When In$_{2}$AlCu$_{3}$Co$_{6}$ (No. 12) is calculated with DFT-PBEsol, the magnetic moment is 0.54 Bohr magnetons per atom.
When Co3AuSn2 (P-3m1) (spins ferromagnetic) is calculated with DFT-PBEsol, the magnetic moment is 0.29 Bohr magnetons per atom.
We ran DFT-r2SCAN on PtCo$_{2}$Nb (No. 123) and found that its magnetic moment is 0.23 Bohr magnetons per atom.
When AlMn$_{3}$B$_{4}$ (No. 47) (+2% (001) biaxial strain, out-of-plane dimension fixed) is calculated with DFT-PBEsol, the magnetic moment is 0.28 Bohr magnetons per atom.